{"compound": "NbAuPd", "space_group": "Cmme", "method": "DFT (PBEsol)", "remark": "doubtful: it relaxed to a cell whose proportions differ from the given one's by over 8%", "density of states within about 0.2 eV of the Fermi energy [states/eV per atom]": 0.657, "Hill shear modulus [GPa]": 46.55, "Hill-averaged Young's modulus [GPa]": 129.4, "Poisson's ratio ν_H in the Hill approximation": 0.390, "longitudinal wave speed c_L in a polycrystal [km/s]": 4.366, "polycrystalline transverse sound velocity [km/s]": 1.857}
{"compound": "Au4Ta", "space_group": "I4/m", "method": "DFT (PBEsol)", "density of states within about 0.2 eV of the Fermi energy [states/eV per atom]": 0.726, "Hill shear modulus [GPa]": 30.63, "Hill-averaged Young's modulus [GPa]": 87.37, "c11 [GPa]": 234.9, "c12 [GPa]": 188.1, "c13 [GPa]": 175.7}
{"compound": "As2Ni", "space_group": "Pnnm", "system": "on the lattice of NiP2", "method": "hybrid DFT (HSE06)", "density of states within about 0.2 eV of the Fermi energy [states/eV per atom]": 0.205}
{"compound": "C4Ti2WZr", "space_group": "R3m", "method": "DFT (r2SCAN)", "density of states within about 0.2 eV of the Fermi energy [states/eV per atom]": 0.235}
{"compound": "N2ORu4Sn", "space_group": "P-6m2", "method": "DFT (r2SCAN)", "density of states within about 0.2 eV of the Fermi energy [states/eV per atom]": 0.843}
{"compound": "Hf2SSe5V", "space_group": "P3m1", "system": "on the lattice of Hf2SnSSe5", "method": "DFT (LDA)", "density of states within about 0.2 eV of the Fermi energy [states/eV per atom]": 0.374, "spin polarization P close to the Fermi level [%]": 75.61, "highest spin moment of any atom [μB]": 1.237}
{"compound": "AgCuPS4", "space_group": "I-4", "system": "-4.5% biaxial strain in the (001) plane, other dimensions held", "method": "DFT (LDA)", "density of states within about 0.2 eV of the Fermi energy [states/eV per atom]": 0.771, "strain energy E_s [meV atom⁻¹]": 22.26, "average in-plane stress (σ_xx + σ_yy)/2 (tensile > 0) [GPa]": -4.201}
{"compound": "K2CdF6", "space_group": "Fm-3m", "system": "on the lattice of Rb2CdF6", "method": "rSCAN", "remark": "doubtful: a missing or small moment may come from starting with too little spin, or none", "density of states within about 0.2 eV of the Fermi energy [states/eV per atom]": 0.979}
{"compound": "GaPtRh2", "space_group": "Cmmm", "method": "MS-PBEl", "density of states within about 0.2 eV of the Fermi energy [states/eV per atom]": 0.715, "average Fermi velocity [10⁵ m/s]": 4.988}
{"compound": "InY2Zn", "space_group": "Fm-3m", "method": "r2SCAN+SOC", "density of states within about 0.2 eV of the Fermi energy [states/eV per atom]": 0.640, "average Fermi velocity [10⁵ m/s]": 3.767}
{"compound": "orthorhombic Cu3Ge", "system": "+3% biaxial strain in the (010) plane", "method": "hybrid DFT (HSE06)", "density of states within about 0.2 eV of the Fermi energy [states/eV per atom]": 0.215, "average in-plane stress (σ_xx + σ_yy)/2 (tensile > 0) [GPa]": 5.928}
{"compound": "AgSb2Ti6", "space_group": "P-62m", "method": "optB86b-vdW", "density of states within about 0.2 eV of the Fermi energy [states/eV per atom]": 0.894}
{"compound": "BaCu2Sb2", "space_group": "P4/nmm", "method": "AM05", "density of states within about 0.2 eV of the Fermi energy [states/eV per atom]": 0.348}
{"compound": "CrMnNb2", "space_group": "Fm-3m", "method": "SCAN", "density of states within about 0.2 eV of the Fermi energy [states/eV per atom]": 0.825, "average Fermi velocity [10⁵ m/s]": 4.123}
{"compound": "CsCl-type CdO", "method": "DFT (r2SCAN)", "density of states within about 0.2 eV of the Fermi energy [states/eV per atom]": 0.284, "average Fermi velocity [10⁵ m/s]": 1.457, "energy relative to the rock-salt phase [meV atom⁻¹]": 418.2}
{"compound": "MoSe2", "space_group": "R-3m", "method": "DFT (r2SCAN)", "density of states within about 0.2 eV of the Fermi energy [states/eV per atom]": 0.325, "average Fermi velocity [10⁵ m/s]": 3.654}
{"compound": "VMoN", "space_group": "P31m", "method": "OFR2", "density of states within about 0.2 eV of the Fermi energy [states/eV per atom]": 0.783}
{"compound": "LaY2In", "space_group": "P4/mmm", "method": "HSE12s", "density of states within about 0.2 eV of the Fermi energy [states/eV per atom]": 0.936, "average Fermi velocity [10⁵ m/s]": 2.921, "Hill shear modulus [GPa]": 23.94, "Hill-averaged Young's modulus [GPa]": 59.46, "c11 [GPa]": 61.35, "c12 [GPa]": 25.81}
{"compound": "AgAlZn2", "space_group": "I-4m2", "method": "TM", "density of states within about 0.2 eV of the Fermi energy [states/eV per atom]": 0.309, "average Fermi velocity [10⁵ m/s]": 11.25}
{"compound": "SiTa", "space_group": "I41/amd", "system": "on the lattice of TaAl", "method": "DFT (PBEsol)", "density of states within about 0.2 eV of the Fermi energy [states/eV per atom]": 0.765, "average Fermi velocity [10⁵ m/s]": 4.310, "direction-averaged ω_p [eV]": 5.825, "ħω_p,ab [eV]": 5.875, "bare c-axis plasma frequency ω_p,c [eV]": 5.722, "orientationally averaged ρλ figure of merit [10⁻¹⁶ Ω m²]": 8.225}
{"compound": "C4Hf2NbSi", "space_group": "P3m1", "method": "DFT (PBEsol)", "density of states within about 0.2 eV of the Fermi energy [states/eV per atom]": 0.409, "Hill shear modulus [GPa]": 56.57, "Hill-averaged Young's modulus [GPa]": 153.1, "c11 [GPa]": 261.8, "c12 [GPa]": 118.5, "c13 [GPa]": 125.1}
{"compound": "Fe5Mn", "space_group": "F-43m", "system": "at 5 GPa", "method": "r2SCAN+rVV10", "density of states within about 0.2 eV of the Fermi energy [states/eV per atom]": 0.388, "spin polarization P close to the Fermi level [%]": 52.52, "highest spin moment of any atom [μB]": 3.559}
{"compound": "Ni6TaTl", "space_group": "P4/mmm", "method": "r2SCAN+rVV10", "density of states within about 0.2 eV of the Fermi energy [states/eV per atom]": 0.195}
{"compound": "Ge2Ta3Zr", "space_group": "I4mm", "method": "DFT (LDA)", "density of states within about 0.2 eV of the Fermi energy [states/eV per atom]": 0.378}
{"compound": "CNNb2Ru2", "space_group": "Pm", "system": "on the lattice of Mo2Ru2CN", "method": "r2SCAN+SOC", "density of states within about 0.2 eV of the Fermi energy [states/eV per atom]": 0.639}
{"compound": "Ag2Cu3In", "space_group": "P-62m", "method": "DFT (LDA)", "density of states within about 0.2 eV of the Fermi energy [states/eV per atom]": 0.288}
{"compound": "MnRh2Ti", "space_group": "Fm-3m", "method": "hybrid DFT (HSE06)", "density of states within about 0.2 eV of the Fermi energy [states/eV per atom]": 0.191, "spin polarization P close to the Fermi level [%]": 70.49, "highest spin moment of any atom [μB]": 4.288}
{"compound": "CaLaNb2O6", "space_group": "R32", "method": "WC", "density of states within about 0.2 eV of the Fermi energy [states/eV per atom]": 0.483}
{"compound": "V2ZnZr3", "space_group": "P4/mmm", "system": "on the lattice of Zr3Ti2Zn", "method": "r2SCAN+D3(BJ)-ATM", "density of states within about 0.2 eV of the Fermi energy [states/eV per atom]": 1.540}
{"compound": "PtAl7", "space_group": "C2/m", "method": "hybrid DFT (HSE06)", "density of states within about 0.2 eV of the Fermi energy [states/eV per atom]": 0.279}
{"compound": "Al3V2", "space_group": "C2/m", "system": "-1% uniaxial strain along [001]", "method": "DFT (r2SCAN)", "density of states within about 0.2 eV of the Fermi energy [states/eV per atom]": 0.342, "strain energy E_s [meV atom⁻¹]": 0.797, "uniaxial normal stress (compression negative) [GPa]": -1.711}
{"compound": "Ta3NbW4", "space_group": "P4/mmm", "method": "hybrid DFT (HSE06)", "density of states within about 0.2 eV of the Fermi energy [states/eV per atom]": 0.648, "Hill shear modulus [GPa]": 54.05, "Hill-averaged Young's modulus [GPa]": 151.6, "c11 [GPa]": 367.8, "c12 [GPa]": 196.4, "c13 [GPa]": 207.5}